Relaxed structures from a DFT study of Nb on Si's site at the C core of the basal 30° Shockley partial in SiC (P63mc)

They can include metastable forms and reference structures, such as a clean host or a free molecule. Learned potentials proposed many of the starting structures, and made any amorphous part.

The defect in the dipole's cell (C448NbSi447, charge +1), relaxed in r2SCAN:
896
Lattice="19.1785 -20.1684 -0.681 18.2296 20.1684 0.7312 0 0 12.3107" pbc="T T T"
Si 20.822 -2.2 0.131
C 15.401 -0.336 0.084
Si 11.85 0.248 0.089
C 17.269 -17.957 0.192
Si 20.83 -17.331 0.197
C 20.885 -15.441 0.249
C 20.899 -5.354 0.241
Si 19.109 -4.731 0.228
C 19.055 -2.835 0.156
C 24.433 -2.8 0.183
Si 15.5 -2.23 0.195
Si 26.21 -2.137 0.195
C 15.551 -15.435 0.286
Si 19.11 -14.809 0.26
C 19.14 -12.914 0.291
C 24.5 -12.925 0.313
Si 15.584 -12.291 0.326
Si 20.923 -12.289 0.291
C 15.593 -10.406 0.326
C 20.932 -10.398 0.302
Si 17.37 -9.776 0.302
Si 22.713 -9.761 0.323
C 17.364 -7.883 0.285
C 22.706 -7.86 0.316
Si 15.586 -7.27 0.3
Si 20.92 -7.245 0.283
C 15.568 -5.383 0.273
Si 13.789 -4.777 0.322
Si 24.474 -4.695 0.277
C 13.753 -2.886 0.292
C 13.805 -12.905 0.365
C 10.256 -10.393 0.43
C 26.287 -10.401 0.382
Si 12.037 -9.78 0.378
Si 28.069 -9.764 0.449
C 12.033 -7.897 0.36
Si 10.252 -7.296 0.425
Si 26.285 -7.209 0.391
C 10.247 -5.422 0.434
C 26.281 -5.298 0.357
Si 10.239 -2.347 0.379
C 28.066 -7.854 0.475
Si 8.473 -4.796 0.506
Si 29.895 -4.697 0.542
C 8.478 -2.916 0.55
C 31.673 -5.349 0.596
C 29.94 -2.801 0.603
Si 8.641 0.244 0.634
C 3.217 -2.845 0.671
Si 4.992 -2.222 0.659
Si 31.753 -2.191 0.69
C 5.066 -0.327 0.76
C 31.88 -0.297 0.837
Si 3.317 0.314 0.783
Si 35.419 0.321 0.839
Si 30.142 0.344 0.91
C 3.422 2.204 0.876
Si 7.041 2.792 0.941
C 8.842 2.113 0.992
C 30.202 2.242 1.025
Si 33.738 2.845 0.962
C 7.087 4.687 0.995
Si 5.298 5.342 0.964
Si 7.109 7.865 1.039
Si 28.48 2.971 1.142
Si 10.695 5.302 1.119
Si 32.016 5.373 1.07
C 10.689 7.213 1.12
C 12.495 4.681 1.247
C 28.49 4.827 1.163
Si 26.71 5.419 1.24
C 26.708 7.297 1.233
Si 12.471 7.859 1.201
Si 28.487 7.902 1.174
C 12.464 9.756 1.212
Si 24.926 10.396 1.231
C 24.928 12.278 1.229
Si 12.472 12.925 1.247
C 24.999 2.252 1.314
Si 12.528 2.786 1.346
C 23.182 4.753 1.32
Si 16.081 5.352 1.321
Si 21.406 5.373 1.34
C 16.052 7.246 1.278
C 21.384 7.264 1.308
Si 17.829 7.878 1.301
Si 23.154 7.896 1.284
C 17.818 9.766 1.291
C 23.149 9.776 1.267
Si 14.249 10.392 1.259
Si 19.597 10.399 1.292
C 14.253 12.292 1.281
C 19.603 12.293 1.301
Si 17.827 12.916 1.309
Si 23.157 12.906 1.274
C 17.852 14.805 1.341
C 23.172 14.79 1.307
Si 16.08 15.439 1.339
Si 21.407 15.43 1.341
Si 25.076 0.353 1.435
C 14.341 2.186 1.414
C 19.707 2.215 1.423
Si 17.922 2.838 1.421
Si 23.225 2.865 1.369
C 17.866 4.726 1.353
C 16.132 17.334 1.401
Si 17.921 17.964 1.419
C 23.344 -0.297 1.523
Si 19.813 0.32 1.53
C 18.002 19.859 1.498
C 18.064 -0.324 1.569
Si 14.461 0.296 1.598
C 19.929 -17.959 1.722
Si 18.164 -17.329 1.74
C 16.4 -2.85 1.731
C 21.732 -2.823 1.692
Si 18.158 -2.213 1.684
Si 23.504 -2.181 1.687
C 12.67 -0.359 1.703
C 18.214 -15.44 1.794
Si 16.445 -14.807 1.824
Si 21.788 -14.813 1.797
C 21.817 -12.915 1.828
Si 18.251 -12.291 1.835
Si 23.604 -12.291 1.85
C 18.26 -10.403 1.84
Si 20.039 -9.769 1.838
C 14.696 -7.885 1.848
C 20.032 -7.873 1.824
Si 18.25 -7.256 1.816
C 18.229 -5.367 1.78
C 23.583 -5.334 1.818
Si 16.447 -4.746 1.794
Si 21.785 -4.718 1.774
C 27.207 -2.72 1.815
Si 12.834 -2.248 1.817
C 16.47 -12.914 1.855
Si 12.924 -12.279 1.915
C 12.928 -10.4 1.908
C 23.609 -10.395 1.868
Si 14.703 -9.777 1.868
Si 25.392 -9.757 1.912
C 25.388 -7.847 1.918
Si 12.915 -7.277 1.888
Si 23.598 -7.229 1.86
C 12.896 -5.39 1.874
Si 27.192 -4.653 1.902
Si 9.363 -9.779 1.979
C 9.361 -7.902 1.969
Si 7.587 -7.282 2.029
Si 28.965 -7.221 2.032
C 28.976 -5.317 2.05
Si 11.116 -4.774 1.957
C 11.073 -2.846 1.973
C 7.596 -5.404 2.055
Si 5.835 -4.753 2.112
Si 7.656 -2.264 2.133
Si 29.052 -2.159 2.143
Si 32.581 -4.721 2.159
C 5.872 -2.858 2.172
C 32.632 -2.825 2.228
Si 2.344 -2.208 2.221
C 7.808 -0.369 2.22
Si 34.431 -2.2 2.267
C 2.417 -0.313 2.3
Si 0.663 0.319 2.319
Si 6.011 0.289 2.29
Si 27.636 0.55 2.347
C 34.521 -0.306 2.367
Si 32.762 0.329 2.402
C 6.121 2.176 2.448
Si 4.337 2.823 2.432
C 29.274 -0.293 2.454
C 32.844 2.219 2.496
C 4.392 4.715 2.488
Si 9.776 2.732 2.618
Si 31.092 2.86 2.566
C 9.79 4.648 2.622
C 31.125 4.75 2.615
Si 7.997 5.314 2.558
C 8.007 7.224 2.583
Si 9.79 7.854 2.649
C 27.62 2.369 2.705
Si 29.37 5.417 2.695
C 29.376 7.295 2.705
C 9.786 9.758 2.676
Si 11.568 10.397 2.742
Si 25.852 2.917 2.824
C 25.827 4.791 2.798
Si 13.397 5.333 2.789
Si 24.055 5.396 2.844
C 13.375 7.232 2.753
C 18.721 7.255 2.846
C 24.042 7.281 2.821
Si 15.155 7.869 2.805
Si 20.495 7.885 2.844
Si 25.817 7.901 2.778
C 15.144 9.76 2.804
C 20.486 9.77 2.83
C 25.814 9.776 2.761
Si 16.926 10.396 2.827
Si 22.262 10.402 2.811
C 11.569 12.302 2.77
C 16.932 12.292 2.842
C 22.267 12.29 2.815
Si 15.153 12.917 2.83
Si 20.494 12.914 2.841
C 11.605 2.134 2.882
C 22.357 2.23 2.928
Si 15.246 2.827 2.941
Si 20.58 2.848 2.948
C 15.192 4.714 2.859
C 20.528 4.736 2.89
Si 18.748 5.362 2.885
C 15.178 14.808 2.862
C 20.516 14.801 2.874
Si 18.748 15.436 2.89
C 18.794 17.33 2.948
C 26.055 -0.247 2.989
Si 22.45 0.335 3.043
C 17.04 2.205 2.968
C 15.412 -0.338 3.122
C 20.704 -0.312 3.088
Si 17.16 0.31 3.082
C 19.055 -2.836 3.236
Si 20.82 -2.2 3.21
C 17.269 -17.957 3.27
Si 20.832 -17.332 3.272
C 20.886 -15.442 3.327
Si 19.111 -14.809 3.337
C 15.567 -5.38 3.347
C 20.898 -5.354 3.32
Si 19.109 -4.732 3.307
C 13.75 -2.874 3.336
C 24.449 -2.787 3.26
Si 15.5 -2.228 3.256
Si 26.238 -2.117 3.279
Si 11.791 0.255 3.288
C 15.552 -15.435 3.363
C 13.806 -12.905 3.443
C 19.14 -12.914 3.368
C 24.498 -12.922 3.391
Si 15.585 -12.291 3.402
Si 20.924 -12.289 3.368
C 15.593 -10.406 3.401
C 20.932 -10.398 3.379
Si 17.37 -9.775 3.379
Si 22.713 -9.762 3.4
C 12.033 -7.898 3.437
C 17.364 -7.882 3.361
C 22.706 -7.862 3.394
Si 15.585 -7.267 3.377
Si 20.92 -7.245 3.361
C 26.283 -5.298 3.433
Si 13.788 -4.768 3.388
Si 24.48 -4.689 3.354
C 10.256 -10.391 3.509
C 26.287 -10.401 3.46
Si 12.036 -9.78 3.454
Si 28.069 -9.764 3.525
Si 10.252 -7.293 3.492
Si 26.285 -7.209 3.467
C 10.248 -5.42 3.503
C 28.067 -7.853 3.552
Si 8.475 -4.795 3.593
Si 29.894 -4.698 3.625
Si 10.229 -2.322 3.612
C 31.672 -5.349 3.674
C 8.475 -2.918 3.658
C 3.218 -2.844 3.743
C 29.936 -2.803 3.693
Si 4.995 -2.222 3.728
Si 31.748 -2.187 3.774
C 5.078 -0.326 3.804
Si 3.323 0.313 3.841
C 31.86 -0.293 3.933
Si 8.589 0.264 3.853
Si 35.421 0.321 3.917
Si 30.102 0.352 4.005
C 3.425 2.203 3.95
Si 7.03 2.807 4.023
Si 33.738 2.845 4.039
Si 5.295 5.347 4.042
C 8.81 2.141 4.085
C 30.205 2.24 4.109
C 7.08 4.698 4.074
Si 32.017 5.373 4.147
Si 7.108 7.865 4.116
C 10.219 -0.504 4.158
Si 28.474 2.927 4.229
C 28.486 4.802 4.245
Si 10.698 5.305 4.19
C 10.69 7.216 4.196
C 12.503 4.693 4.317
Si 26.712 5.414 4.319
C 26.709 7.294 4.31
Si 12.472 7.86 4.276
Si 28.486 7.904 4.252
C 12.464 9.757 4.289
C 23.149 9.776 4.345
Si 14.249 10.393 4.336
Si 24.926 10.398 4.308
C 24.928 12.28 4.305
Si 12.472 12.925 4.324
Si 23.157 12.907 4.35
C 24.998 2.261 4.389
Si 12.543 2.805 4.405
Si 23.226 2.866 4.445
C 17.865 4.726 4.431
C 23.182 4.754 4.398
Si 16.08 5.352 4.397
Si 21.406 5.374 4.417
C 16.052 7.247 4.356
C 21.383 7.265 4.385
Si 17.829 7.878 4.378
Si 23.154 7.896 4.361
C 17.818 9.766 4.368
Si 19.597 10.399 4.37
C 14.253 12.292 4.358
C 19.603 12.292 4.379
Si 17.827 12.916 4.387
C 17.853 14.805 4.419
C 23.173 14.792 4.38
Si 16.081 15.439 4.417
Si 21.408 15.431 4.416
Si 25.115 0.37 4.496
C 14.36 2.192 4.483
C 19.706 2.215 4.502
Si 17.921 2.837 4.498
C 16.132 17.334 4.479
Si 17.921 17.964 4.498
C 18.052 -0.322 4.646
C 23.364 -0.289 4.585
Si 14.549 0.298 4.646
Si 19.806 0.32 4.609
C 18.002 19.859 4.578
C 12.858 -0.37 4.725
C 19.932 -17.96 4.799
Si 18.165 -17.33 4.817
C 16.391 -2.847 4.807
C 21.736 -2.82 4.768
Si 18.152 -2.212 4.76
Si 23.508 -2.174 4.76
C 18.214 -15.44 4.871
Si 16.445 -14.807 4.902
Si 21.785 -14.81 4.875
C 16.47 -12.913 4.933
C 21.816 -12.913 4.906
Si 18.251 -12.291 4.912
Si 23.603 -12.291 4.928
C 18.26 -10.403 4.918
C 23.609 -10.395 4.946
Si 14.708 -9.781 4.945
Si 20.038 -9.769 4.916
C 14.706 -7.897 4.926
C 20.031 -7.873 4.902
Si 18.249 -7.256 4.894
Si 23.598 -7.229 4.936
C 12.928 -5.424 4.947
C 18.226 -5.366 4.857
C 23.584 -5.334 4.892
Si 16.443 -4.744 4.87
Si 21.787 -4.717 4.85
C 27.198 -2.73 4.896
Si 12.88 -2.268 4.88
Si 12.924 -12.277 4.992
C 12.929 -10.398 4.986
Si 25.392 -9.756 4.989
C 9.364 -7.891 5.047
C 25.388 -7.845 4.995
Si 12.931 -7.294 4.963
Si 11.156 -4.841 5.026
Si 27.189 -4.656 4.981
C 11.172 -3.008 5.035
Si 9.365 -9.774 5.057
Si 7.587 -7.281 5.107
Si 28.965 -7.223 5.11
C 7.59 -5.406 5.133
C 28.973 -5.32 5.129
Si 5.827 -4.757 5.189
Si 32.583 -4.722 5.236
Si 7.6 -2.252 5.21
Si 29.023 -2.147 5.222
C 5.844 -2.869 5.251
C 32.637 -2.828 5.303
Si 2.352 -2.209 5.298
Si 34.433 -2.201 5.344
C 7.616 -0.356 5.31
C 2.437 -0.313 5.376
C 34.527 -0.306 5.442
Si 0.672 0.318 5.397
Si 5.926 0.305 5.377
C 29.162 -0.262 5.515
Si 32.773 0.331 5.471
C 6.099 2.191 5.526
Si 4.328 2.834 5.511
C 32.848 2.22 5.573
Si 31.096 2.863 5.641
C 4.385 4.722 5.565
Si 7.998 5.318 5.633
Si 9.796 2.75 5.676
C 9.795 4.659 5.697
C 31.126 4.751 5.692
C 8.006 7.226 5.661
Si 9.79 7.857 5.725
C 27.591 2.372 5.778
Si 29.371 5.419 5.764
C 13.375 7.239 5.83
C 29.377 7.296 5.779
C 9.786 9.759 5.754
C 25.816 9.778 5.838
Si 11.569 10.397 5.819
C 11.569 12.302 5.848
C 10.25 -0.51 5.91
C 11.641 2.16 5.933
Si 25.838 2.928 5.899
C 15.191 4.717 5.938
C 25.821 4.797 5.877
Si 13.399 5.343 5.862
Si 24.051 5.4 5.921
C 18.721 7.256 5.924
C 24.041 7.284 5.898
Si 15.156 7.872 5.882
Si 20.495 7.885 5.922
Si 25.818 7.902 5.855
C 15.144 9.762 5.881
C 20.486 9.771 5.907
Si 16.926 10.396 5.905
Si 22.262 10.402 5.889
C 16.932 12.292 5.92
C 22.268 12.292 5.892
Si 15.153 12.917 5.907
Si 20.495 12.915 5.919
C 15.179 14.807 5.94
C 25.948 -0.285 6.045
C 17.039 2.207 6.05
C 22.361 2.23 6.005
Si 15.244 2.83 6.015
Si 20.582 2.848 6.026
C 20.528 4.736 5.968
Si 18.748 5.362 5.962
C 20.518 14.803 5.951
Si 18.749 15.437 5.968
C 18.798 17.332 6.026
Si 22.461 0.335 6.112
Si 27.591 0.554 6.141
C 15.42 -0.333 6.219
C 20.71 -0.311 6.162
Si 11.881 0.274 6.153
Si 17.165 0.312 6.173
C 17.269 -17.957 6.348
C 19.055 -2.835 6.312
C 24.433 -2.8 6.339
Si 15.505 -2.226 6.342
Si 20.822 -2.2 6.286
Si 20.831 -17.332 6.352
C 15.551 -15.435 6.441
C 20.885 -15.442 6.404
Si 19.111 -14.809 6.415
C 19.14 -12.914 6.446
Si 20.924 -12.289 6.446
C 17.364 -7.882 6.44
Si 20.92 -7.245 6.438
C 15.568 -5.382 6.427
C 20.899 -5.354 6.396
Si 19.109 -4.731 6.383
Si 24.474 -4.695 6.432
C 13.756 -2.879 6.423
Si 26.21 -2.137 6.351
C 13.805 -12.905 6.521
C 24.499 -12.923 6.468
Si 15.584 -12.291 6.481
Si 26.285 -12.3 6.511
C 15.593 -10.405 6.481
C 20.932 -10.398 6.457
C 26.286 -10.399 6.537
Si 12.036 -9.778 6.533
Si 17.37 -9.775 6.458
Si 22.713 -9.761 6.478
C 12.033 -7.894 6.515
C 22.707 -7.86 6.471
Si 15.586 -7.268 6.455
Si 26.285 -7.209 6.546
C 26.281 -5.298 6.513
Si 13.79 -4.77 6.465
Si 10.249 -2.315 6.5
C 10.257 -10.392 6.585
Si 28.069 -9.763 6.603
C 28.066 -7.853 6.63
Si 10.253 -7.289 6.579
C 10.25 -5.41 6.586
Si 8.478 -4.787 6.658
Si 29.895 -4.697 6.698
C 8.489 -2.905 6.701
C 31.673 -5.349 6.751
C 3.22 -2.844 6.826
C 29.94 -2.801 6.758
Si 4.996 -2.222 6.813
Si 31.753 -2.191 6.845
Si 8.666 0.254 6.756
C 5.076 -0.326 6.913
Si 3.322 0.314 6.938
C 31.88 -0.297 6.992
Si 35.419 0.321 6.994
C 3.423 2.204 7.03
Si 30.142 0.344 7.065
C 8.845 2.126 7.14
Si 7.039 2.796 7.091
Si 33.738 2.845 7.117
C 7.085 4.691 7.149
Si 5.296 5.343 7.118
C 30.202 2.242 7.181
Si 32.016 5.373 7.225
Si 28.48 2.971 7.297
C 28.49 4.827 7.319
Si 10.694 5.315 7.267
C 10.688 7.222 7.274
Si 28.487 7.902 7.329
C 12.501 4.71 7.392
Si 26.71 5.419 7.396
C 16.052 7.248 7.434
C 26.708 7.297 7.388
Si 12.472 7.861 7.354
Si 23.154 7.896 7.439
C 12.465 9.758 7.368
C 17.818 9.766 7.446
C 23.149 9.776 7.422
Si 14.249 10.394 7.414
Si 19.597 10.4 7.448
Si 24.926 10.397 7.385
C 14.253 12.292 7.436
C 24.928 12.279 7.383
Si 12.472 12.926 7.402
Si 23.157 12.907 7.429
C 24.998 2.252 7.47
Si 12.534 2.83 7.459
Si 23.225 2.865 7.525
C 17.865 4.726 7.509
C 23.182 4.753 7.476
Si 16.08 5.354 7.475
Si 21.405 5.373 7.495
C 21.383 7.265 7.463
Si 17.829 7.878 7.456
C 19.603 12.293 7.457
Si 17.827 12.916 7.464
C 17.852 14.805 7.496
C 23.173 14.792 7.461
Si 16.08 15.439 7.495
Si 21.408 15.431 7.496
Si 25.075 0.353 7.591
C 14.34 2.196 7.563
C 19.707 2.216 7.58
Si 17.922 2.839 7.576
C 16.132 17.334 7.557
Si 17.921 17.964 7.575
C 12.738 -0.388 7.739
C 18.063 -0.322 7.725
C 23.344 -0.297 7.68
Si 14.496 0.304 7.718
Si 19.813 0.321 7.687
C 18.001 19.859 7.654
C 21.731 -2.823 7.848
Si 18.157 -2.212 7.839
Si 23.503 -2.181 7.843
C 19.93 -17.959 7.877
Si 18.164 -17.329 7.895
C 18.214 -15.44 7.949
C 18.228 -5.366 7.935
Si 16.446 -4.745 7.947
Si 21.784 -4.718 7.929
C 16.397 -2.849 7.886
Si 12.849 -2.264 7.949
Si 16.445 -14.807 7.98
Si 21.788 -14.813 7.953
C 16.471 -12.914 8.011
C 21.817 -12.915 7.983
Si 18.251 -12.291 7.99
Si 23.603 -12.29 8.005
C 18.26 -10.403 7.995
C 23.609 -10.394 8.023
Si 14.703 -9.775 8.023
Si 20.039 -9.769 7.993
C 14.695 -7.883 8.003
C 20.032 -7.872 7.979
Si 12.914 -7.273 8.041
Si 18.25 -7.256 7.971
Si 23.598 -7.229 8.015
C 12.895 -5.38 8.025
C 23.582 -5.334 7.973
C 27.207 -2.72 7.97
Si 12.924 -12.278 8.07
C 12.928 -10.399 8.064
Si 9.364 -9.778 8.133
Si 25.392 -9.756 8.067
C 9.362 -7.899 8.122
C 25.388 -7.846 8.074
Si 11.114 -4.766 8.11
Si 27.191 -4.653 8.058
C 11.07 -2.811 8.124
Si 7.587 -7.281 8.181
Si 28.965 -7.221 8.188
C 7.596 -5.403 8.206
C 28.976 -5.317 8.205
Si 5.836 -4.752 8.266
Si 32.581 -4.721 8.315
C 5.877 -2.855 8.326
Si 7.663 -2.263 8.281
Si 29.052 -2.159 8.299
C 32.632 -2.825 8.383
Si 2.345 -2.208 8.375
Si 34.431 -2.201 8.423
C 7.839 -0.367 8.369
Si 6.021 0.29 8.441
C 2.419 -0.313 8.453
C 34.52 -0.306 8.522
Si 0.664 0.319 8.474
Si 27.636 0.55 8.502
C 29.274 -0.293 8.61
Si 32.761 0.329 8.558
C 6.124 2.177 8.601
Si 4.337 2.823 8.586
C 4.392 4.715 8.643
C 32.844 2.219 8.651
Si 31.092 2.86 8.722
Si 7.985 5.33 8.711
C 8.002 7.233 8.738
Si 9.74 2.779 8.756
C 9.775 4.676 8.774
C 31.125 4.75 8.77
Si 9.788 7.859 8.804
C 9.786 9.76 8.832
C 27.62 2.369 8.86
Si 13.398 5.342 8.941
Si 29.37 5.417 8.85
C 13.374 7.237 8.91
C 29.376 7.295 8.86
Si 25.818 7.902 8.933
C 25.815 9.777 8.916
Si 11.569 10.397 8.898
C 11.569 12.302 8.926
C 11.589 2.262 8.998
Si 25.852 2.918 8.979
C 15.189 4.715 9.016
C 20.527 4.736 9.046
C 25.827 4.791 8.953
Si 18.747 5.362 9.041
Si 24.055 5.397 8.999
C 18.721 7.255 9.002
C 24.043 7.282 8.976
Si 15.156 7.871 8.961
Si 20.494 7.885 9
C 15.144 9.761 8.959
C 20.486 9.771 8.985
Si 16.926 10.396 8.983
Si 22.262 10.402 8.966
C 16.932 12.292 8.998
C 22.267 12.29 8.97
Si 15.153 12.917 8.985
Si 20.494 12.915 8.997
C 15.178 14.808 9.018
C 20.516 14.802 9.029
Si 18.748 15.436 9.045
C 26.055 -0.247 9.144
C 17.037 2.205 9.124
C 22.357 2.23 9.083
Si 15.245 2.829 9.092
Si 20.579 2.848 9.104
C 18.795 17.33 9.103
C 20.701 -0.312 9.245
Si 17.159 0.31 9.239
Si 22.449 0.335 9.199
C 15.404 -0.336 9.278
C 17.269 -17.957 9.425
Si 20.832 -17.332 9.428
C 19.052 -2.835 9.392
C 24.449 -2.787 9.415
Si 15.5 -2.23 9.412
Si 20.819 -2.2 9.366
Si 26.238 -2.117 9.435
Nb 11.742 0.261 9.43
C 15.552 -15.435 9.518
C 20.886 -15.442 9.482
Si 19.111 -14.809 9.493
C 19.14 -12.914 9.524
C 24.497 -12.921 9.546
Si 20.924 -12.289 9.524
C 20.932 -10.398 9.535
Si 17.37 -9.775 9.535
C 17.364 -7.882 9.516
C 22.706 -7.862 9.55
Si 15.586 -7.268 9.532
Si 20.919 -7.245 9.517
C 15.567 -5.381 9.502
C 20.897 -5.354 9.475
Si 13.789 -4.772 9.542
Si 19.108 -4.731 9.462
Si 24.48 -4.689 9.509
C 13.747 -2.876 9.491
C 13.806 -12.905 9.598
Si 15.585 -12.291 9.557
Si 26.284 -12.3 9.592
C 15.593 -10.405 9.556
C 26.286 -10.399 9.616
Si 12.037 -9.779 9.609
Si 22.713 -9.762 9.556
C 12.033 -7.895 9.592
Si 10.252 -7.294 9.646
Si 26.285 -7.209 9.623
C 26.283 -5.298 9.589
C 10.256 -10.391 9.663
Si 28.069 -9.763 9.681
C 28.067 -7.853 9.708
C 10.247 -5.417 9.657
Si 8.469 -4.804 9.748
C 31.672 -5.35 9.83
Si 29.894 -4.698 9.78
C 8.463 -2.928 9.813
C 29.936 -2.803 9.848
Si 10.215 -2.359 9.792
C 3.22 -2.844 9.897
Si 4.996 -2.222 9.882
Si 31.748 -2.187 9.93
C 5.082 -0.325 9.955
Si 3.324 0.313 9.994
Si 8.566 0.27 10.023
C 31.86 -0.293 10.089
Si 35.421 0.321 10.072
C 3.426 2.203 10.105
Si 30.102 0.352 10.16
C 8.81 2.146 10.236
Si 7.022 2.812 10.18
Si 33.738 2.845 10.194
C 7.077 4.701 10.229
Si 5.292 5.348 10.198
C 30.205 2.24 10.265
Si 10.69 5.311 10.348
Si 32.018 5.373 10.302
Si 28.474 2.927 10.384
C 28.486 4.802 10.4
C 10.688 7.218 10.352
Si 12.472 7.86 10.434
Si 28.487 7.904 10.407
C 12.464 9.756 10.446
C 10.152 -0.569 10.478
C 24.998 2.261 10.544
C 12.5 4.705 10.477
Si 26.712 5.414 10.474
C 16.051 7.246 10.512
C 21.384 7.265 10.54
C 26.709 7.294 10.465
Si 17.829 7.878 10.534
Si 23.154 7.896 10.516
C 17.818 9.766 10.524
C 23.149 9.776 10.5
Si 14.249 10.393 10.492
Si 19.597 10.399 10.525
Si 24.926 10.397 10.462
C 14.253 12.292 10.514
C 19.603 12.292 10.534
C 24.928 12.28 10.459
Si 12.472 12.925 10.48
Si 17.827 12.916 10.542
Si 23.157 12.907 10.504
C 23.173 14.792 10.534
C 14.352 2.186 10.638
Si 12.552 2.83 10.589
Si 23.226 2.866 10.6
C 17.864 4.725 10.587
C 23.182 4.754 10.553
Si 16.078 5.351 10.554
Si 21.406 5.374 10.572
C 17.853 14.805 10.574
Si 16.081 15.439 10.572
Si 21.408 15.431 10.571
C 16.133 17.334 10.634
C 23.364 -0.289 10.74
Si 25.115 0.37 10.651
C 19.704 2.215 10.658
Si 17.919 2.837 10.655
Si 17.921 17.964 10.652
C 18.002 19.859 10.732
C 18.044 -0.322 10.806
Si 14.555 0.294 10.816
Si 19.802 0.319 10.766
C 21.736 -2.82 10.923
Si 18.149 -2.212 10.918
Si 23.508 -2.174 10.915
C 19.932 -17.96 10.954
Si 18.165 -17.33 10.973
C 18.214 -15.44 11.027
Si 21.785 -14.809 11.032
Si 18.248 -7.256 11.05
C 18.224 -5.366 11.013
C 23.584 -5.334 11.048
Si 16.441 -4.744 11.027
Si 21.786 -4.717 11.006
C 16.386 -2.846 10.965
C 12.871 -0.428 10.981
Si 16.445 -14.807 11.058
C 16.47 -12.913 11.088
C 21.815 -12.913 11.062
Si 12.924 -12.277 11.147
Si 18.251 -12.291 11.068
Si 23.603 -12.291 11.084
C 12.929 -10.398 11.141
C 18.259 -10.403 11.073
C 23.609 -10.395 11.102
Si 14.708 -9.782 11.101
Si 20.038 -9.769 11.071
Si 25.392 -9.756 11.146
C 14.707 -7.898 11.081
C 20.03 -7.872 11.057
Si 12.932 -7.296 11.12
Si 23.598 -7.229 11.091
C 12.93 -5.425 11.105
Si 27.189 -4.656 11.136
C 27.198 -2.731 11.051
Si 12.883 -2.321 11.06
Si 9.365 -9.775 11.211
C 9.364 -7.893 11.201
C 25.388 -7.845 11.151
Si 11.153 -4.858 11.19
C 11.166 -3.025 11.207
Si 7.586 -7.284 11.262
Si 28.965 -7.223 11.266
C 7.587 -5.41 11.289
C 28.973 -5.32 11.284
Si 5.824 -4.759 11.346
Si 32.583 -4.722 11.391
C 5.839 -2.871 11.407
Si 7.593 -2.256 11.37
Si 29.023 -2.147 11.378
C 32.637 -2.828 11.459
Si 2.352 -2.209 11.453
Si 34.433 -2.201 11.499
C 7.601 -0.356 11.479
C 2.437 -0.313 11.529
Si 5.914 0.307 11.537
C 34.527 -0.306 11.597
Si 0.672 0.318 11.551
Si 32.773 0.331 11.627
C 29.162 -0.262 11.671
C 6.096 2.192 11.683
C 32.848 2.22 11.729
Si 4.326 2.835 11.667
C 4.385 4.723 11.721
Si 9.786 2.747 11.843
Si 31.096 2.863 11.796
C 31.126 4.751 11.847
Si 7.996 5.316 11.791
C 8.006 7.225 11.816
C 27.591 2.373 11.933
C 9.794 4.654 11.854
Si 29.371 5.419 11.919
C 29.377 7.296 11.934
Si 9.79 7.855 11.884
C 9.786 9.758 11.91
C 25.821 4.798 12.032
Si 13.396 5.336 12.033
C 13.374 7.233 11.989
Si 15.155 7.869 12.039
Si 25.818 7.902 12.01
C 15.143 9.76 12.037
C 25.816 9.778 11.993
Si 11.569 10.396 11.976
Si 22.262 10.402 12.044
C 11.569 12.302 12.003
C 22.268 12.292 12.047
C 10.216 -0.538 12.135
C 11.632 2.139 12.09
Si 25.838 2.928 12.054
C 15.188 4.711 12.095
C 20.528 4.736 12.123
Si 18.748 5.362 12.118
Si 24.052 5.4 12.076
C 18.721 7.255 12.079
C 24.041 7.284 12.053
Si 20.495 7.885 12.077
C 20.486 9.771 12.063
Si 16.926 10.396 12.061
C 16.932 12.291 12.075
Si 15.153 12.916 12.063
Si 20.495 12.915 12.074
C 15.179 14.807 12.095
C 20.518 14.803 12.106
Si 18.749 15.437 12.123
C 25.948 -0.285 12.2
C 17.035 2.204 12.206
C 22.36 2.23 12.16
Si 15.24 2.825 12.183
Si 20.581 2.847 12.181
C 18.798 17.331 12.181
C 20.71 -0.312 12.317
Si 17.155 0.31 12.337
Si 22.461 0.335 12.266
Si 27.591 0.554 12.296
